Computed values

At the LDA level, hexagonal WN(10-10) (No. 186) (t$_{film}$ = 7.5 Å) shows a vertical distance between the film's topmost and bottommost nuclei of 5.852 angstrom. According to PBE, the (010) surface of BaSrBi (Imm2) (8.0 Å film) has an electron work function of 2.73 eV. At the LDA level, tetragonal CaCdSn$_{4}$Cu$_{2}$O$_{8}$ (No. 107) shows a mean atomic volume of 14.2 Å3/atom. According to PW91, trigonal HgZnSSe(11-20) (No. 156) (t$_{film}$ = 6.0 Å) has an EA of 4.18 eV. According to PET-OMat-S (machine-learned potential), the (010) surface of Ti2SiGe (C2/m) (5.4 Å film) has an E$_{surf}$ of 1.57 J m-2. At the rev-vdW-DF2 level, a neutral Sb-on-As antisite in Ge2SbAsTe5 (P3m1) (36-atom cell) shows an avg. 1NN radial relaxation around the defect (+ outward, − inward) of 0.107 angstrom and a displacement d$_{max}$ of the most displaced host atom of 0.134 angstrom. At the RPBE+D3 level, hexagonal InAl$_{3}$C$_{3}$ (No. 187) shows a density of states N(E) averaged over approximately E$_{F}$ ± 0.4 eV of 0.256 states/eV per atom. According to PBE+D3(BJ), a neutral W vacancy in WMoO4 (P-6m2) (24-atom cell) has a net magnetic moment of the simulation cell (spin only) of 0.088 μ_B and a largest single-site spin moment (m$_{max}$) of 0.018 μ_B. According to PBE, a two-dimensional structure of InCr$_{2}$FeO$_{4}$Cl$_{4}$ (remark: not the ground state) has a net spin moment of 0.89 μ_B/atom. According to PBEsol, a (111) surface slab of Mo (approximately 8 Å thick, with Fe on the outermost Mo sites) has a net spin moment of 0.47 μ_B/atom. At the PBE level, neutral Al on the Ti site (AlTi) (site 1 of 2) in hexagonal Ti$_{4}$InAlC$_{2}$ (No. 187) (simulation box of 32 atoms) shows an avg. 1NN radial relaxation around the defect (+ outward, − inward) of 0.025 angstrom and a displacement d$_{max}$ of the most displaced host atom of 0.026 angstrom. At the r²SCAN level, a neutral In vacancy (VIn) in Heusler LiAg$_{2}$In (simulation box of 32 atoms) shows an avg. 1NN radial relaxation around the defect (+ outward, − inward) of -0.229 angstrom and a displacement d$_{max}$ of the most displaced host atom of 0.229 angstrom. Measurements on Ir (fcc (A1), Fm-3m) find a work function of 5.4 eV. According to PBEsol, hcp Ir(10-10) (No. 194) (t$_{film}$ = 9.4 Å) has an electron work function of 5.67 eV. At the PBEsol level, orthorhombic SrMgHfTiO$_{6}$ (No. 47) (remark: doubtful: the cell and its end members may not have kept one structure) shows a mixing energy relative to Sr$_{2}$HfTiO$_{6}$ and Mg$_{2}$HfTiO$_{6}$ in the P4/mmm structure of 1.270 meV/atom. At the PBE level, rhombohedral Al$_{4}$C$_{2}$Si(11-20) (No. 166) (t$_{film}$ = 3.6 Å) shows a ⟨d$_{NN}$⟩ of 2.003 angstrom, a vertical distance between the film's topmost and bottommost nuclei of 2.402 angstrom and a shortest interatomic distance of 1.913 angstrom. According to LDA, Zn substituting for Si in Co3NiSi8 (Pm-3m) (1 in 16) has a density of states N(E) averaged over approximately E$_{F}$ ± 0.4 eV of 0.362 states/eV per atom.